| formula | space group | method | remark | total magnetic moment per atom [μ_B/atom] |
|---|---|---|---|---|
| ZrSbAs | Pnma | r²SCAN+rVV10 | - | 0.00 |
| Sc2Co2NiCuIn2 | P-4m2 | r2SCAN meta-GGA | - | 0.00 |
| Ca3TeSe2 | Cmcm | r2SCAN meta-GGA | - | 0.00 |
| Nd2Fe3CoSi4 | C222 | r2SCAN meta-GGA | 4f moments left out; the magnetic order is undecided | 0.05 |
| LuOsPd | P3 | r2SCAN meta-GGA | - | 0.00 |
| NbGeAs | P4/nmm | r2SCAN meta-GGA | - | 0.00 |
| MnTe2 | P-3m1 | r²SCAN+rVV10 | - | 1.05 |
| RbPO3 | Immm | r2SCAN meta-GGA | - | 0.00 |
| K2Ba2GaGe2 | R-3m | r2SCAN meta-GGA | - | 0.00 |
| AuGaSe2 | C2 | r2SCAN meta-GGA | - | 0.00 |
| FeGa2Ge | P42nm | r2SCAN meta-GGA | - | 0.00 |
| ZnTiSb2O6 | I-42d | r²SCAN+rVV10 | - | 0.00 |
| Tl2Hg3PoTe3 | P-1 | r²SCAN+rVV10 | - | 0.00 |
| Al2Se3 | Pnma | r²SCAN+rVV10 | - | 0.00 |
| Ba2PtSn | Cmcm | r2SCAN meta-GGA | - | 0.00 |
| NiTh3SiO5 | P4/nmm | r2SCAN meta-GGA | - | 0.00 |
| Pt2SeO5 | P-1 | r²SCAN+rVV10 | - | 0.00 |
| Co7Ni2Al | P4/mmm | r2SCAN meta-GGA | the magnetic order is undecided | 0.00 |
| MgIn2SiN4 | P21/m | r2SCAN meta-GGA | - | 0.00 |
| Cu3Ni2Al3S8 | P1 | r2SCAN meta-GGA | the magnetic order is undecided | 0.00 |
| Tl2InTaS5 | Pnma | r2SCAN meta-GGA | - | 0.00 |
| Re3Be4B4 | I4/mmm | r2SCAN meta-GGA | - | 0.00 |
| SrCu2Te2 | P-3m1 | r²SCAN+rVV10 | - | 0.00 |
| Ce3EuErN5 | P-3m1 | r2SCAN meta-GGA | 4f moments left out; the magnetic order is undecided | 0.84 |
| LuSbO4 | P2/c | r2SCAN meta-GGA | - | 0.00 |
| BaZnPtTe3 | Pmn21 | r2SCAN meta-GGA | - | 0.00 |
| Os5Ir2B7 | P-6m2 | r2SCAN meta-GGA | - | 0.00 |
| GeWTe3 | Pnma | r²SCAN+rVV10 | - | 0.00 |
| Hf2TiO5 | P1 | r²SCAN+U | - | 0.25 |
| ZrTe2 | P63/mmc | r²SCAN+rVV10 | - | 0.00 |
| Li2Tc4O9 | C2/c | r2SCAN meta-GGA | - | 0.00 |
| La2Co2S5 | C2/m | r²SCAN+rVV10 | - | 0.00 |